First-principles data

Zn3S2Se in Cm, neutral S-on-Se antisite, under +1.2% of biaxial strain in the (11-20) plane ({110} on the underlying cubic axes), 24-atom cell, from the pure elements by LDA (remark: doubtful: it includes the strain energy of another functional's geometry) -> formation energy -0.26 eV
CN₂Nb₂W in P3m1, neutral carbon monovacancy, 24-atom supercell, referenced to the pure elements by PET-OMAD-S (machine-learned potential) -> formation energy 2.35 eV
Al₆BGaP₈ in P-42m, neutral aluminum monovacancy (site 2 of 3), 32-atom supercell, referenced to the pure elements by PBE -> formation energy 4.62 eV
C₄Ge₂Si₅Sn in P1, neutral silicon interstitial, 24-atom supercell, referenced to the pure elements by PET-OMAD-S (machine-learned potential) -> formation energy 3.37 eV
MgCdZn4O6 in P3m1, neutral O vacancy (site 3 of 6), 36-atom cell, from the pure elements by r2SCAN -> formation energy 4.27 eV
rutile FeF2 in P42/mnm, neutral F vacancy, 24-atom cell, F-rich by PBEsol -> formation energy 5.11 eV
ordered Hf₀.₅Zr₀.₅C in Pmmn, neutral carbon monovacancy (next to 2 Hf and 4 Zr), 32-atom supercell, referenced to the pure elements by PBE (remark: doubtful: it includes the strain energy of another functional's geometry) -> formation energy 1.28 eV
Cd₂S₃Te₂Zn₃ in R3m, neutral tellurium monovacancy (site 2 of 2), 30-atom supercell, referenced to the pure elements by r2SCAN -> formation energy 3.19 eV